Calculated properties

crystal; symmetry; system; method; remark; bulk modulus [GPa]
hexagonal Ni4InSi; P-6m2, hexagonal; -; SevenNet-l3i5 (machine-learned potential); -; 159
tetragonal AlNb; P4/mmm, tetragonal; using the AlMn cell parameters; PET-OMat-S (machine-learned potential); -; 344
rhombohedral ordered Sc0.75Al0.25N; R-3m, rhombohedral; -; MACE-MPA-0 (machine-learned potential); -; 213
orthorhombic Ag2SiO3; Cmcm, orthorhombic; -; r²SCAN+rVV10; doubtful: it relaxed to a cell whose proportions differ from the given one's by over 8%; 88
cubic Mo6GaAs; Pm-3, cubic; -; PET-OMAD-S (machine-learned potential); -; 236
cubic LuCu2Li; Fm-3m, cubic; -; vdW-DF-cx; -; 78
tetragonal ordered KI0.5Br0.5; P4/mmm, tetragonal; -; PBE; -; 14
rhombohedral CaFe2ZrO6; R3, rhombohedral; -; CHGNet 0.3.0 (machine-learned potential); doubtful: it relaxed to a cell whose proportions differ from the given one's by over 8%; 122